KCaP (P4/nmm, #129) by HSEsol -> net magnetization 0.0 μB per atom
Cd(OH)2 (Fdd2, #43) by r2SCAN+D4 -> net magnetization 0.0 μB per atom
BaZn(SeO3)2 (P21/m) by DFT-PBE -> net magnetization 0.0 μB per atom
Sb2O3 (P21), no spin by r2SCAN+rVV10 -> ρ 5.73 g cm⁻³, cohesive energy 4.21 eV atom⁻¹ [experiment: Sb2O3 (phase not stated): density 5.5 g/cm³, cohesive energy 4.14 eV per atom (heats of formation)]
LiMgSbO4 (Imma, #74) by DFT-r2SCAN -> ρ 4.54 g cm⁻³, energy relative to competing phases 17 meV per atom, cohesive energy 4.62 eV atom⁻¹
CrNpO6 (P42/m, #84) by DFT-PBEsol -> ρ 3.99 g cm⁻³, N(EF) 0.92 per eV per atom
K2NaFeF6 (Fm-3m) by DFT-HSE06 -> band gap narrowing due to parallel spin alignment (HSE06) 0.06 eV, HSE06 band gap in the ferromagnetic state 5.30 eV
As2O3 (P-1, #2) by DFT (LDA) -> enthalpy of formation -1.4 eV atom⁻¹ [experiment: As2O3 (porcelain-like): formation enthalpy -156.4 kcal/mol (from crystalline arsenic)]
CrF3 (R-3) by r2SCAN+U -> net magnetization 0.8 μB per atom
Tl3Fe5O9 (C2, #5) by DFT-r2SCAN -> largest local moment 3.75 μB, magnetization 0.00 T, energy of the lowest non-ferromagnetic order relative to the ferromagnetic state -296 meV per magnetic atom
SrN (C2/m, #12) by DFT-r2SCAN -> enthalpy of formation -0.7 eV atom⁻¹
ScRu2Ga (Fm-3m, #225) by DFT-PBE -> enthalpy of formation -0.4 eV atom⁻¹